Simulation summary

Hf3ZrC2 [R-3m], Nb_Hf, site fraction 1/12
functional: r²SCAN+SOC
remark: doubtful: it includes the strain energy of another functional's geometry
substitutional energy: 0.4 eV

Sr2Ag [C2/m], K substituting for Sr (3-fold site), 1 in 24
functional: r2SCAN
substitutional energy: 0.6 eV

alpha-AgGaO2 [R-3m], Pb_Ga, site fraction 1/13
functional: r²SCAN+rVV10+SOC
substitutional energy: 4.6 eV

In5GaP3As3 [Pm], Cd_In (site 2 of 5), site fraction 1/10
functional: HSE06
remark: doubtful: it includes the strain energy of another functional's geometry
substitutional energy: 1.1 eV

B2 VRu, Pb_Ru, site fraction 1/16
functional: r2SCAN
substitutional energy: 3.2 eV

SrLa5In4 [P4/mmm], Ga substituting for In (site 2 of 2), 1 in 16
functional: r²SCAN+rVV10
substitutional energy: 0.1 eV

TaNb2Al [P4/mmm], Mn_Ta, site fraction 1/8
functional: r²SCAN+rVV10
substitutional energy: 1.2 eV

L12 TaCo3 [Pm-3m], Au_Ta, site fraction 1/8
functional: PBEsol
substitutional energy: 3.2 eV

chalcopyrite-type ZnSnP2, Zr_Zn, site fraction 1/10
functional: r²SCAN+D3(BJ)
substitutional energy: 0.8 eV

Rh7Ga [Fm-3m], Zn_Ga, site fraction 1/4
functional: r2SCAN
substitutional energy: 0.6 eV

Hf3Te2 [I4/mmm], vanadium at the hafnium position (10-fold site), site fraction 1/15
functional: SevenNet-l3i5 (machine-learned potential)
remark: doubtful: it includes the strain energy of another functional's geometry
substitutional energy: 0.7 eV

Sr2AlBiO6 [P21/c], Ge substituting for Al, 1 in 4
functional: PET-MAD-S 1.6+D3(BJ) (machine-learned potential)
substitutional energy: 3.1 eV

TaW3S7Se [Pm], Cl_S (site 5 of 7), site fraction 1/28
functional: r²SCAN+D3(BJ)-ATM
substitutional energy: -0.3 eV

La6GeTe3S2 [C2/m], P_Te (site 2 of 2), site fraction 1/9
functional: r2SCAN
substitutional energy: 0.2 eV

Au5Ag5Sn2 [C2/m], In_Sn, site fraction 1/6
functional: r²SCAN+rVV10
substitutional energy: -0.4 eV

Zn7Se2Te5 [Cm], Br_Te (site 5 of 5), site fraction 1/15
functional: r2SCAN
substitutional energy: 1.1 eV

Sn3Ge5Si4 [Cm], Sb_Sn (next to 3 Ge and 1 Sn), site fraction 1/9
functional: HSE06
remark: doubtful
substitutional energy: 0.5 eV

Ba4In2O [P21/m], C_O, site fraction 1/4
functional: HSE06
substitutional energy: 7.6 eV

LaRuFeSi2 [I-4m2], Zr_La, site fraction 1/5
functional: r2SCAN
substitutional energy: 0.8 eV

Hf5C3Sn2 [C2/m], N substituting for C (site 2 of 2), 1 in 9
functional: PBEsol
remark: doubtful: two programs disagree under PBEsol
substitutional energy: -1.5 eV

thortveitite-type Ca2As2O7 [C2/m], P_As, site fraction 1/6
functional: HSE06
remark: doubtful: two programs disagree under PBEsol
substitutional energy: -3.8 eV

hexagonal YGaO3 [P63cm], Hf_Y (site 1 of 2), site fraction 1/6
functional: AM05
remark: doubtful: it includes the strain energy of another functional's geometry
substitutional energy: 1.0 eV

NbPtS4 [P-3m1], Cl_S (next to 3 Nb), site fraction 1/16
functional: rVV10
substitutional energy: -0.8 eV

La4AgZn3 [P4/mmm], Y_La (next to 4 Ag, 6 La and 4 Zn), site fraction 1/16
functional: r²SCAN+SOC
remark: doubtful: it includes the strain energy of another functional's geometry
substitutional energy: -0.1 eV

Pt2Si [P31m], Li_Si (9-fold site), site fraction 1/9
functional: r2SCAN
substitutional energy: 1.1 eV

HfTiNi2Cu2In2 [P-4m2], Sn_In (site 1 of 2), site fraction 1/8
functional: r²SCAN+SOC
remark: doubtful: it includes the strain energy of another functional's geometry
substitutional energy: -0.2 eV

ilmenite-type ZnSnO3 [R-3], Mo substituting for Zn, 1 in 8
functional: r2SCAN
substitutional energy: 1.5 eV

Mg3ZnO4 [Cm], Au_Mg (site 1 of 3), site fraction 1/12
functional: PBEsol
substitutional energy: 7.2 eV

A15 V3Ge, Cd_Ge, site fraction 1/8
functional: MACE-MPA-0 (machine-learned potential)
substitutional energy: 2.6 eV

Ga3AlAs2Sb2 [C2], Zn_Ga (site 2 of 2), site fraction 1/12
functional: r2SCAN
substitutional energy: 0.6 eV

WAs2 [C2/m], Cl_As (8-fold site), site fraction 1/24
functional: HSE06
remark: doubtful: it includes the strain energy of another functional's geometry
substitutional energy: 1.8 eV

Hf3Zr3VBi2 [P31m], Ti_Zr, site fraction 1/9
functional: HSE06
substitutional energy: 0.5 eV